Computed values

At the r2SCAN+rVV10 level, In on the Zr site in WZrS<sub>4</sub> [P-6m2] (1 in 4) (remark: doubtful: it includes the strain energy of another functional's geometry) shows a substitution energy of 4.09 eV.
At the GGA-PBE level, Si on the Sb site in half-Heusler NiScSb [F-43m] (1 in 8) shows a substitution energy of 0.71 eV.
According to revPBE+D3(BJ), Cu substituting for Zn in Mg4ZnO5 [R-3m] (1 in 4) (remark: doubtful: it includes the strain energy of another functional's geometry) has a substitution energy of 1.96 eV.
According to r²SCAN, O on the C site in LiC<sub>6</sub> [Cmmm] (1 in 24) (remark: doubtful: it includes the strain energy of another functional's geometry) has a substitution energy of 2.01 eV.
According to GGA-PBEsol, W on the Ti site (next to 2 C and 1 N) in Ti<sub>4</sub>CN [Cmmm] (1 in 16) has a substitution energy of 0.63 eV.
According to GGA-PBE, Ru on the Co site in NiCoSi<sub>4</sub> [R-3m] (1 in 4) (remark: doubtful: it includes the strain energy of another functional's geometry) has a substitution energy of 0.80 eV.
At the GGA-PBEsol level, Mn on the vanadium site in V<sub>2</sub>N<sub>3</sub> [P-3m1] (1 in 14) (remark: doubtful) shows a substitution energy of 1.47 eV.
At the GGA-PBEsol level, N on the O site in low quartz (silicon(IV) oxide) (1 in 18) shows a substitution energy of 5.28 eV.
According to PW91, Sr on the Ba site in barium metatitanate [Pm] (1 in 6) (remark: doubtful: it includes the strain energy of another functional's geometry) has a substitution energy of -0.12 eV.
At the MACE-MPA-0+D3(BJ) (machine-learned potential) level, In on the Al site (next to 3 As and 1 Sb) in Al<sub>4</sub>GaAs<sub>3</sub>Sb<sub>2</sub> [Cm] (1 in 12) shows a substitution energy of 0.41 eV.
According to MACE-MPA-0 (machine-learned potential), Si on the N site (site 1 of 3) in Al<sub>4</sub>N<sub>3</sub>P [Pm] (under +1.5% of biaxial strain in the (001) plane (on the ordered crystal's own axes), 1 in 12) has a substitution energy of 4.59 eV.
According to GGA-PBE, Si on the Sb site in AgBa<sub>2</sub>Sb [Fm-3m] (1 in 8) (remark: doubtful: it includes the strain energy of another functional's geometry) has a substitution energy of 2.05 eV.
At the PBE+D3(BJ) level, Sb substituting for Mo in W3MoS8 [Imm2] (1 in 4) shows a substitution energy of 5.40 eV.
At the PBE+D3(BJ) level, Sb on the Se site (site 1 of 2) in Ga<sub>3</sub>InSe<sub>2</sub>S<sub>2</sub> [P3m1] (1 in 8) shows a substitution energy of 2.09 eV.
According to PET-OMat-S+D3(BJ) (machine-learned potential), Sn on the Sb site in antimony(III) bromide [R-3] (1 in 8) has a substitution energy of -0.14 eV.
At the PET-MAD-S 1.6 (machine-learned potential) level, P on the Sb site (site 2 of 2) in Ga<sub>3</sub>AsSb<sub>2</sub> [P3m1] (1 in 8) shows a substitution energy of -0.37 eV.
According to PET-OMat-S (machine-learned potential), Ge on the As site in lithium iron arsenide [P4/nmm] (1 in 8) has a substitution energy of 0.66 eV.
According to GGA-PBEsol, As on the Se site in PtSeTe [P3m1] (1 in 9) has a substitution energy of 0.13 eV.
At the rev-vdW-DF2 level, I on the Se site (site 2 of 2) in ordered As<sub>2</sub>Se<sub>0.5</sub>S<sub>0.5</sub> [P3m1] (1 in 6) shows a substitution energy of -0.61 eV.
At the GGA-PBEsol level, Bi on the Mo site (site 2 of 2) in delta3-molybdenum mononitride (1 in 16) shows a substitution energy of 6.61 eV.
At the PBE+D3(BJ) level, O substituting for N (next to 1 Ge and 2 Si) in GeSi5N8 [I-4] (1 in 16) (remark: doubtful: it includes the strain energy of another functional's geometry) shows a substitution energy of -0.15 eV.
According to DFT-LDA, Ge on the Al site (site 1 of 5) in ordered AlAs<sub>0.8</sub>Sb<sub>0.2</sub> [R3m] (1 in 20) (remark: doubtful: it includes the strain energy of another functional's geometry) has a substitution energy of 1.60 eV.
According to GGA-PBEsol, Cl substituting for Se in a sheet of Al2TeSe (1 in 9) has a substitution energy of 0.87 eV.
At the vdW-DF2 level, F on the O site (site 3 of 6) in ZnCuO<sub>2</sub> [P3m1] (1 in 18) (remark: doubtful: it includes the strain energy of another functional's geometry) shows a substitution energy of -1.56 eV.